First-principles data

A neutral vacancy on the C sublattice in C2H10Ce2F10N2 in C2/c (carbon-rich environment) was studied in r²SCAN+rVV10, where its change of net moment equals 0.0 μB.

A (001)-oriented surface of BiCuMgS3 in P21/m (S-terminated, with S and Mg beneath) was studied in r²SCAN, where its outer atoms move out from slab middle (S) equals 0.13 Å.

Within r²SCAN, a (110)-oriented surface of La11O24Y5 in C2 (La3O4-terminated, with LaO2 beneath, from the bulk band edges) is found to have an electron affinity of 0.47 eV.

Within HSE06, N on O's site next to Sr on La's site in hexagonal La2O3 in P-3m1 (remark: the host may rearrange around N_O–Sr_La(+4); N_O–Sr_La(+4) may not be converged) is found to have a net spin moment (charge +4) of 0 μB.